Within a learned potential, at 300 K with vibrations, on a structure that the potential relaxed and DFT didn't, LaTi$_4$S$_8$ (space group R-3m) is found to have a volume at 300 K from a machine-learned potential including vibrational effects of 21.49 Å³ per atom.
half-Heusler lithium zinc arsenide (space group F-43m) was studied in a learned potential, at 300 K with vibrations, on a structure that the potential relaxed and DFT didn't, where its volume at 300 K from a machine-learned potential including vibrational effects equals 17.40 Å³ per atom.
Within a learned potential, at 300 K with vibrations, on a structure that the potential relaxed and DFT didn't, TiIr3Al2 (space group P4/mmm) is found to have a volume at 300 K from a machine-learned potential including vibrational effects of 13.89 Å³ per atom.